Crystal, Space group, System, Method, Remark, Substitution energy [eV]
CaPd6Bi, P4/mmm, "Zr substituting for Ca, 1 in 4", vdW-DF, doubtful: it includes the strain energy of another functional's geometry, -0.9
Y2Pd5Ag, No. 139, "substitutional copper on the silver site, site fraction 1/4", HSE06, doubtful: it includes the strain energy of another functional's geometry, 0.0
Sc3Cu2Ga3, No. 63, "substitutional tin on the gallium site (10-fold site), site fraction 1/18", r²SCAN, -, 0.3
SnSi4, Imm2, "Sb substituting for Sn, 1 in 10", r²SCAN, -, 0.6
chalcopyrite AgInS2, I-42d, "Rh substituting for In, 1 in 8", r²SCAN, -, 2.7
CoNi2InSb, No. 187, "substitutional tin on the indium site, site fraction 1/6", MACE-MPA-0 (machine-learned potential), -, -0.5
BiIn3Se6, No. 11, "substitutional tin on the indium site (site 2 of 3), site fraction 1/12", PBEsol, -, 0.6
Hf2Ni2AlSb, Fdd2, "Sc substituting for Hf, 1 in 8", PBEsol, -, 0.2